When PtIn8(PF6)7F6(100) surface [P1, triclinic] is calculated with r2SCAN (remark: perhaps lowered by a distortion), the surface energy is 0.13 J/m².

When Ca3Au3In(511) surface [Pnma, orthorhombic] is calculated with PBEsol, the surface energy is 0.85 J/m².

We ran r2SCAN+rVV10 on tellurium pentoxide(102) surface [P21, monoclinic] and found that its surface energy is 0.92 J/m².

We ran PBEsol on D019 ZrNi3(0001) surface [P63/mmc, hexagonal] (spin polarization neglected) and found that its surface energy is 2.23 J/m².

We ran r2SCAN+rVV10 on BaDyCuTe3(011) surface [Cmcm, orthorhombic] and found that its surface energy is 0.51 J/m².

When Ti2ZnGe3(113) surface [Amm2, orthorhombic] is calculated with r2SCAN, the surface energy is 1.30 J/m².

When the (201) surface of SrRhPtSn2 [P4/nmm] is calculated with r2SCAN, the surface energy is 1.05 J/m².

When Heusler Ni2NbSn(221) surface (spin polarization neglected) is calculated with LDA, the surface energy is 1.78 J/m².

When Ti4MoTe4(210) surface [I4/m, tetragonal] is calculated with r2SCAN, the surface energy is 0.32 J/m².

We ran r2SCAN on Y3Si2(211) surface [P4/mbm, tetragonal] and found that its surface energy is 1.23 J/m².

We ran r2SCAN+rVV10 on BeIn2Se4(100) surface [I-4, tetragonal] and found that its surface energy is 0.62 J/m².

We ran r2SCAN on Sc4In2C(001) surface [I4/mmm, tetragonal] and found that its surface energy is 0.48 J/m².

We ran r2SCAN+rVV10 on ordered HgTe0.25S0.75(010) surface [Pmn21, orthorhombic] and found that its surface energy is 0.27 J/m².

We ran r2SCAN on the (0001) surface of Ta3V7Si6 [P-62m] and found that its surface energy is 2.32 J/m².

We ran r2SCAN on Ti4TaAl3(301) surface [I4/mcm, tetragonal] and found that its surface energy is 2.15 J/m².

We ran r2SCAN+rVV10 on LaSn2(010) surface [Cmmm, orthorhombic] and found that its surface energy is 0.86 J/m².

When Na2SnBi(111) surface [P4/mmm, tetragonal] is calculated with r2SCAN+rVV10, the surface energy is 0.44 J/m².

We ran r2SCAN+rVV10 on Sc5TlGa2(112) surface [I4/mcm, tetragonal] and found that its surface energy is 1.48 J/m².

When the (010) surface of Cs8AgCu16V7Se32 [P1] is calculated with r2SCAN+rVV10, the surface energy is 0.54 J/m².

When HoMgCd(21-31) surface [P-62m, hexagonal] is calculated with r2SCAN, the surface energy is 1.12 J/m².

When MnTaNbO6(111) surface [P21212, orthorhombic] is calculated with r2SCAN, the surface energy is 1.14 J/m².

When TaNi2Ru(111) surface [P4/mmm, tetragonal] is calculated with r2SCAN, the surface energy is 2.62 J/m².

When KInTe2(110) surface [I4/mcm, tetragonal] is calculated with r2SCAN (remark: may be polar), the surface energy is 0.64 J/m².

We ran r2SCAN on Sr16TiGe15O48(100) surface [Fm-3m, cubic] and found that its surface energy is 1.26 J/m².